Simulation summary

Compound & Space group & System & Functional & Result \\
\hline
TiCo$_6$Pb$_3$Si$_3$ & P3m1 & - & PET-OMat-S (machine-learned potential) & isotropic shear modulus μ (Hill approximation) 37.92 GPa; modulus of elasticity (Hill average) 104.5 GPa; C11 177.3 GPa; C12 119.6 GPa; C13 97.97 GPa; C33 318.1 GPa \\
LaY$_2$LuO$_6$ & Cm & - & MACE-MPA-0 (machine-learned potential) & isotropic shear modulus μ (Hill approximation) 52.40 GPa; modulus of elasticity (Hill average) 137.1 GPa; Poisson's ratio (Hill) 0.308; polycrystalline longitudinal sound velocity 5.316 km s⁻¹; polycrystalline shear wave velocity 2.801 km s⁻¹; Debye temperature derived from elastic moduli 381.4 K \\
NbRu$_2$Co & P4/mmm & - & MACE-MPA-0 (machine-learned potential) & isotropic shear modulus μ (Hill approximation) 93.39 GPa; modulus of elasticity (Hill average) 249.5 GPa; C11 326.1 GPa; C12 198.2 GPa; C13 218.9 GPa; C33 359.4 GPa \\
RbNaTa2O6 & P4/mmm & on the lattice of KNaTa2O6 & DFT (PBE) & isotropic shear modulus μ (Hill approximation) 115.1 GPa; modulus of elasticity (Hill average) 290.0 GPa; C11 438.5 GPa; C12 87.72 GPa; C13 80.26 GPa \\